Calculated properties

With r2SCAN, we obtain for NaCmTiO4 in P4/nmm, no. 129 an energy offset ΔE to the next same-spin valence band of 0.25 eV. Calculations on Nb5Bi4 in I4/m, no. 87 with r2SCAN yield an unscreened Drude plasma energy of 2.52 eV, a lowest plasmon frequency of 18.21 eV, a solar absorptance αs (opaque) of 45 %, a visible light transmittance of a 10 nm film of 24 %, a width of the hyperbolic region of 0.00 eV and an average interband ε₂ between 800 and 2500 nm of 37.